Computed values

Within r2SCAN with a full core hole, an O atom (neighbours In at 2.15 Å (which has 6 O), In at 2.17 Å (5 O), In at 2.22 Å (6 O), Zn at 2.34 Å (5 O)) in amorphous In-Ga-Zn-O (In:Ga:Zn = 5:1:6) (defect-free, quenched sample 1, 1 eV broadening, energy scale calibrated to ZnO's measured peak) (remark: not checked against measurements; a learned potential made the glass) is found to have a peak cross-section of the O K-edge absorption (1st of 3 peaks) of 1.06 Mb, a peak cross-section of the O K-edge absorption (2nd of 3 peaks) of 0.64 Mb and a peak cross-section of the O K-edge absorption (3rd of 3 peaks) of 0.63 Mb.

An O atom (neighbours Ga at 1.86 Å (which has 5 O), Ga at 1.88 Å (4 O), In at 2.31 Å (4 O), In at 2.42 Å (6 O); 3.77 Å from the defect) at an O vacancy (charge 0; the missing O was bonded to 3 In and 1 Zn; nearest metals In at 1.7 Å, Zn at 1.7 Å, In at 2.3 Å, In at 2.6 Å and Ga at 3.6 Å) in InGaZnO4 in the amorphous phase (1 eV broadening, energy scale calibrated to ZnO's measured peak) was studied in r2SCAN with a full core hole (remark: not checked against measurements; a learned potential made the glass), where its peak cross-section of the O K-edge absorption (1st of 2 peaks) equals 1.25 Mb and its peak cross-section of the O K-edge absorption (2nd of 2 peaks) equals 0.70 Mb.

Within r2SCAN with a full core hole, an O atom (neighbours Zn at 1.95 Å (which has 4 O), In at 2.11 Å (5 O), In at 2.16 Å (6 O), In at 2.24 Å (6 O)) in amorphous In-Ga-Zn-O (In:Ga:Zn = 2:2:1) (defect-free, quenched sample 3, 1 eV broadening, energy scale calibrated to ZnO's measured peak) (remark: not checked against measurements; a learned potential made the glass) is found to have a peak cross-section of the O K-edge absorption (1st of 5 peaks) of 1.04 Mb, a peak cross-section of the O K-edge absorption (2nd of 5 peaks) of 0.85 Mb, a peak cross-section of the O K-edge absorption (3rd of 5 peaks) of 0.77 Mb, a peak cross-section of the O K-edge absorption (4th of 5 peaks) of 0.43 Mb and a peak cross-section of the O K-edge absorption (5th of 5 peaks) of 0.39 Mb.

An O atom (neighbours Zn at 1.86 Å (which has 3 O), Ga at 1.89 Å (4 O), Zn at 1.95 Å (3 O), Zn at 2.17 Å (3 O); 2.7 Å from the defect) at an O vacancy (charge 0; the missing O was bonded to 1 Ga and 2 Zn; nearest metals Zn at 1.6 Å, Ga at 1.6 Å, Zn at 2.2 Å, Zn at 2.6 Å and Ga at 3.3 Å) in amorphous In-Ga-Zn-O (In:Ga:Zn = 1:3:6) (1 eV broadening, energy scale calibrated to ZnO's measured peak) was studied in r2SCAN with half a core hole (remark: not checked against measurements; a learned potential made the glass), where its peak cross-section of the O K-edge absorption (1st of 4 peaks) equals 1.23 Mb, its peak cross-section of the O K-edge absorption (2nd of 4 peaks) equals 0.87 Mb, its peak cross-section of the O K-edge absorption (3rd of 4 peaks) equals 0.79 Mb and its peak cross-section of the O K-edge absorption (4th of 4 peaks) equals 0.59 Mb.

An O atom (neighbours Ga at 1.85 Å (which has 4 O), Ga at 1.87 Å (4 O), In at 2.14 Å (5 O)) in amorphous In-Ga-Zn oxide (In:Ga:Zn = 1:2:1) (defect-free, quenched sample 1, 1 eV broadening, energy scale calibrated to ZnO's measured peak) was studied in LAK with a full core hole on r2SCAN geometries (remark: not checked against measurements; a learned potential made the glass), where its peak cross-section of the O K-edge absorption (the only peak) equals 1.52 Mb.

An O atom (of a hydroxyl; neighbours In at 2.22 Å (which has 5 O), In at 2.30 Å (6 O), In at 2.45 Å (6 O); H at 0.986 Å; 0.99 Å from the defect) at interstitial H (charge +1; as a hydroxyl; nearest metals In at 2.6 Å, Ga at 2.6 Å, In at 2.6 Å, Ga at 2.6 Å and In at 2.9 Å) in amorphous In-Ga-Zn-O (In:Ga:Zn = 2:1:1) (1 eV broadening, energy scale calibrated to ZnO's measured peak) was studied in LAK with a full core hole on r2SCAN geometries (remark: not checked against measurements; a learned potential made the glass; includes a lasting rearrangement of the glass), where its peak cross-section of the O K-edge absorption (1st of 2 peaks) equals 0.95 Mb and its peak cross-section of the O K-edge absorption (2nd of 2 peaks) equals 1.17 Mb.

An O atom (neighbours Ga at 1.82 Å (which has 4 O), Zn at 1.90 Å (5 O), Zn at 2.03 Å (4 O), Zn at 2.22 Å (5 O)) in amorphous In-Ga-Zn-O (In:Ga:Zn = 1:1:2) (defect-free, quenched sample 4, 1 eV broadening, energy scale calibrated to ZnO's measured peak) was studied in r2SCAN with half a core hole (remark: not checked against measurements; a learned potential made the glass), where its peak cross-section of the O K-edge absorption (1st of 4 peaks) equals 0.94 Mb, its peak cross-section of the O K-edge absorption (2nd of 4 peaks) equals 1.07 Mb, its peak cross-section of the O K-edge absorption (3rd of 4 peaks) equals 1.01 Mb and its peak cross-section of the O K-edge absorption (4th of 4 peaks) equals 0.54 Mb.

An O atom (neighbours Ga at 1.89 Å (which has 4 O), Ga at 2.08 Å (5 O), Zn at 2.09 Å (4 O), Zn at 2.12 Å (5 O)) in amorphous In-Ga-Zn-O (In:Ga:Zn = 1:3:2) (defect-free, quenched sample 3, 1 eV broadening, energy scale calibrated to ZnO's measured peak) was studied in LAK with a full core hole on r2SCAN geometries (remark: not checked against measurements; a learned potential made the glass), where its peak cross-section of the O K-edge absorption (1st of 3 peaks) equals 1.11 Mb, its peak cross-section of the O K-edge absorption (2nd of 3 peaks) equals 1.05 Mb and its peak cross-section of the O K-edge absorption (3rd of 3 peaks) equals 0.62 Mb.

An O atom (neighbours In at 2.08 Å (which has 4 O), In at 2.09 Å (5 O), In at 2.63 Å (6 O); 3.28 Å from the defect) at an O vacancy (charge 0; the missing O was bonded to 3 In and 1 Ga; nearest metals In at 1.9 Å, In at 2.2 Å, In at 2.5 Å, Ga at 3.1 Å and Ga at 3.5 Å) in amorphous In-Ga-O with In:Ga = 3:1 (1 eV broadening, energy scale calibrated to ZnO's measured peak) was studied in LAK with a full core hole on r2SCAN geometries (remark: not checked against measurements; a learned potential made the glass; it may ionize in a larger cell; includes a lasting rearrangement of the glass), where its peak cross-section of the O K-edge absorption (1st of 3 peaks) equals 0.65 Mb, its peak cross-section of the O K-edge absorption (2nd of 3 peaks) equals 0.70 Mb and its peak cross-section of the O K-edge absorption (3rd of 3 peaks) equals 0.32 Mb.

Within LAK with a full core hole on r2SCAN geometries, an O atom (neighbours Zn at 1.98 Å (which has 5 O), Zn at 2.06 Å (4 O), In at 2.13 Å (5 O), In at 2.17 Å (6 O)) in amorphous In-Ga-Zn-O (In:Ga:Zn = 5:1:3) (defect-free, quenched sample 1, 1 eV broadening, energy scale calibrated to ZnO's measured peak) (remark: not checked against measurements; a learned potential made the glass) is found to have a peak cross-section of the O K-edge absorption (1st of 3 peaks) of 1.17 Mb, a peak cross-section of the O K-edge absorption (2nd of 3 peaks) of 0.94 Mb and a peak cross-section of the O K-edge absorption (3rd of 3 peaks) of 0.55 Mb.

Within r2SCAN with a full core hole, an O atom (neighbours In at 2.06 Å (which has 5 O), In at 2.15 Å (6 O), In at 2.17 Å (5 O)) in In2O3 in the amorphous phase (defect-free, quenched sample 4, 1 eV broadening, energy scale calibrated to ZnO's measured peak) (remark: not checked against measurements; a learned potential made the glass) is found to have a peak cross-section of the O K-edge absorption (1st of 4 peaks) of 0.72 Mb, a peak cross-section of the O K-edge absorption (2nd of 4 peaks) of 0.80 Mb, a peak cross-section of the O K-edge absorption (3rd of 4 peaks) of 0.47 Mb and a peak cross-section of the O K-edge absorption (4th of 4 peaks) of 0.37 Mb.

An O atom (neighbours Ga at 1.86 Å (which has 5 O), Ga at 1.90 Å (5 O), Ga at 1.91 Å (4 O)) in Ga2O3 in the amorphous phase (defect-free, quenched sample 1, 1 eV broadening, energy scale calibrated to ZnO's measured peak) was studied in r2SCAN with half a core hole (remark: not checked against measurements; a learned potential made the glass), where its peak cross-section of the O K-edge absorption (1st of 3 peaks) equals 1.38 Mb, its peak cross-section of the O K-edge absorption (2nd of 3 peaks) equals 0.87 Mb and its peak cross-section of the O K-edge absorption (3rd of 3 peaks) equals 1.06 Mb.

An O atom (neighbours Zn at 1.93 Å (which has 4 O), Zn at 1.94 Å (4 O), Zn at 1.97 Å (4 O), Zn at 2.08 Å (5 O)) in amorphous In-Ga-Zn-O (In:Ga:Zn = 1:1:4) (defect-free, quenched sample 1, 1 eV broadening, energy scale calibrated to ZnO's measured peak) was studied in LAK with a full core hole on r2SCAN geometries (remark: not checked against measurements; a learned potential made the glass), where its peak cross-section of the O K-edge absorption (1st of 4 peaks) equals 0.94 Mb, its peak cross-section of the O K-edge absorption (2nd of 4 peaks) equals 0.92 Mb, its peak cross-section of the O K-edge absorption (3rd of 4 peaks) equals 0.47 Mb and its peak cross-section of the O K-edge absorption (4th of 4 peaks) equals 0.44 Mb.

Within r2SCAN with a full core hole, an O atom (neighbours In at 2.01 Å (which has 6 O), In at 2.05 Å (6 O), In at 2.22 Å (5 O)) in amorphous In-Ga-Zn-O (In:Ga:Zn = 10:1:1) (defect-free, quenched sample 4, 1 eV broadening, energy scale calibrated to ZnO's measured peak) (remark: not checked against measurements; a learned potential made the glass) is found to have a peak cross-section of the O K-edge absorption (1st of 4 peaks) of 1.04 Mb, a peak cross-section of the O K-edge absorption (2nd of 4 peaks) of 0.63 Mb, a peak cross-section of the O K-edge absorption (3rd of 4 peaks) of 0.53 Mb and a peak cross-section of the O K-edge absorption (4th of 4 peaks) of 0.45 Mb.